DFT results

Mg3Be2Se4Te (Imm2); HSE06; density: 3.811 g/cm³; mean distance to the nearest neighbour: 2.383 Å; lattice constant a: 4.003 Å; lattice constant b: 20.94 Å; lattice constant c: 5.556 Å; mean distance from the Mg site to its 4 nearest neighbours: 2.623 Å
KAsTi2O6 (Amm2), at 6 GPa; PBEsol; hole mass (harmonic mean over directions): 1.590 m_e
ordered Cd$_{0.6}$Zn$_{0.4}$Te (Cm); TM (remark: doubtful: it includes the strain energy of another functional's geometry); energy of formation: -0.33 eV per atom
La$_{4}$GeAsTe$_{2}$ (P2/m); BLYP; density of states within about 0.2 eV of the Fermi level: 0.373 states/eV per atom
Ba2ZrO2Se2 (I4/mmm); SevenNet-0 (machine-learned potential); elastic constant C44: 5.29 GPa; Poisson's ratio (Hill average): 0.335; longitudinal speed of sound in a polycrystal: 3.887 km/s; transverse speed of sound in a polycrystal: 1.934 km/s; elastic Debye temperature: 226.5 K
NaCl-type mercury(II) sulfide; HSE06+D3(BJ); calculated band gap: 0.00 eV [lab value: HgS (P3121): band gap 2.1 eV (red form)]
ZrMo2SnTe8 (P2/m), at 4 GPa; r2SCAN+rVV10; lattice constant a: 6.637 Å; lattice constant b: 3.708 Å; lattice constant c: 12.73 Å; density: 7.543 g/cm³; mean distance to the nearest neighbour: 2.796 Å; mean distance from the Te site to its 3 nearest neighbours: 2.811 Å
V$_{4}$GaGeC$_{2}$ (P$\bar{6}$m2); LAK; density of states within about 0.2 eV of the Fermi level: 0.476 states/eV per atom